First-principles data

At the r2SCAN level, tetragonal As3Sc3Sr in P4/nmm, no. 129 (remark: the magnetic order is undecided) shows a largest atom-resolved magnetic moment of 0.30 μB, a volume magnetization μ0M of 0.03 T, a Fermi-level spin polarization magnitude of 34 % and an energy change from FM to the most stable non-FM ordering of 0.0 meV per magnetic atom.
At the r2SCAN+U level, CuSiO3 in C2/c shows a largest atom-resolved magnetic moment of 0.72 μB, a volume magnetization μ0M of 0.00 T and an energy change from FM to the most stable non-FM ordering of -15 meV per magnetic atom.
At the PBEsol level, rhombohedral AlCo8Si4 in R-3m, no. 166 shows a bulk modulus B of 234 GPa.
According to r2SCAN, tetragonal Ba2O6Sc2Sr in I4/mmm, no. 139 has a bulk modulus B of 106 GPa.
According to r2SCAN, orthorhombic N4SiTi2 in Imma, no. 74 has a net magnetic moment μ of 0.0 μ_B/atom.
At the PBEsol+DMFT at 600 K with a fixed double counting, paramagnetic level, Cr2Zn in P-3m1 (double counting: fixed, kelvin: 600) shows an Eg (DMFT, paramagnetic) of 0.0 eV, an effective mass enhancement from dynamical mean-field theory of 1.40, a Sommerfeld coefficient γ per formula unit from DMFT of 4.0 mJ/(mol K²), a DMFT long-time local moment along one axis in the paramagnetic state, maximum over sites of 0.30 μB and a largest instantaneous local magnetic moment along one axis from DMFT of 2.16 μB.
At the r2SCAN level, tetragonal BiZr2 in I4/mmm, no. 139 shows a net magnetic moment μ of 0.0 μ_B/atom.
According to r2SCAN, harmonic, monoclinic Lu3MgN5Zr in Cm, no. 8 (element: Mg) has a r2SCAN rms vibrational amplitude of Mg per Cartesian direction at 298 K of 0.081 Å.
According to r2SCAN, cubic AgO3Sb in Pn-3, no. 201 has an E_f of -1.1 eV/atom.
According to r2SCAN+rVV10, hexagonal In2Se5Zn2 in P6_3/mmc, no. 194 has an average volume per atom of 26 A^3/atom.
At the r2SCAN level, cubic Pd4Sb4TiY3(210) in P-43m, no. 215 shows a surface energy σ of 1.1 J/m2.
According to r2SCAN+rVV10, AgGaSnO2 in P1 has an E_f of -1.3 eV/atom.